| Compound | Symmetry | Case | Theory | Remark | Surface energy σ [J/m²] | expt. |
|---|---|---|---|---|---|---|
| La2CuSi | P4/mmm | (110) surface, 7.7 Å film | MACE-MPA-0 (machine-learned potential) | - | 0.70 | - |
| CdMnSeTe | R3m | (11-20) surface, 8.7 Å film | GGA-PBEsol | not the ground state | 0.30 | - |
| β-nickel hydride | - | (001) facet, 11.2 Å film | WC | doubtful: it includes the strain energy of another functional's geometry | 1.57 | - |
| rhombohedral yttrium orthoaluminate | R-3c | (11-20) facet, 5.3 Å film | r²SCAN | - | 1.40 | - |
| HfMoN2 | P-6m2 | (11-20) surface, 7.5 Å film | GGA-PBE | - | 1.41 | - |
| tetragonal copper arsenide Cu2As | P4/nmm | (100) facet, 3.7 Å film | PET-OMat-S (machine-learned potential) | - | 0.74 | - |
| matlockite PbFCl | - | (100) facet, 10.0 Å film | LAK | doubtful: it includes the strain energy of another functional's geometry | 0.43 | - |
| cubic aluminum nitride | F-43m | (110) facet, 18.5 Å film | MEAM (force field) | - | 1.80 | - |
| cristobalite-type germania | P4_12_12 | (001) facet, 9.1 Å film | PET-MAD-S 1.6 (machine-learned potential) | - | 1.66 | - |
| tetragonal aluminium phosphate | I-4 | (100) facet, 10.1 Å film | PBE+D3(BJ) | doubtful: it includes the strain energy of another functional's geometry | 1.16 | - |
| ZnTe | F-43m | (110) surface, 12.9 Å film | GGA-PBEsol | - | 0.34 | surface energy 0.56 J/m² ((110) face, fracture energy, fracture experiments) |
| trigonal InGa2AsSb2 | P3m1 | (11-20) facet, 6.6 Å film | r²SCAN+D4 | doubtful: it includes the strain energy of another functional's geometry | 0.58 | - |
| monoclinic yttrium scandium indium nitride Y2ScInN4 | C2/m | (010) facet, 5.0 Å film | SevenNet-l3i5 (machine-learned potential) | - | 2.07 | - |
| orthorhombic Hf2Ti2CN | Cmmm | (010) facet, 15.3 Å film | rev-vdW-DF2 | doubtful: it includes the strain energy of another functional's geometry | 2.74 | - |
| hcp copper | P6_3/mmc | (0001) facet, 16.5 Å film | r²SCAN | - | 1.52 | Cu (Fm-3m): mean surface energy 1.78 J/m² |
| MgCd2Te3 | Imm2 | (010) surface, 20.6 Å film | GGA-PBEsol | - | 0.27 | - |
| NaBeAs | P63/mmc | (11-20) surface, 5.7 Å film | GGA-PBEsol | - | 0.95 | - |
| monoclinic Zr4CN3 | C2/m | (010) facet, 6.4 Å film | r²SCAN | doubtful: it includes the strain energy of another functional's geometry | 2.76 | - |
| orthorhombic FeCo2 intermetallic | Cmcm | (001) facet, 8.1 Å film | MACE-MPA-0 (machine-learned potential) | - | 2.09 | - |
| orthorhombic hafnium titanium niobium nitride HfTiNbN3 | Imm2 | (010) facet, 8.7 Å film | LDA | doubtful: it includes the strain energy of another functional's geometry | 1.87 | - |
| orthorhombic iron ditelluride | - | (001) facet, 3.9 Å film | r²SCAN | doubtful | 0.83 | - |
| brezinaite (Cr3S4) | C2/m | (001) facet, 16.2 Å film | GGA-PBE | - | 1.22 | - |
| rhombohedral Pb2CGe | R3m | (11-20) facet, 8.2 Å film | LDA | doubtful: it includes the strain energy of another functional's geometry | 1.10 | - |
| face-centered cubic palladium | - | (001) facet, 9.7 Å film | GGA-PBEsol | - | 1.89 | Pd (fcc, Fm-3m): mean surface energy 2.1 J/m² |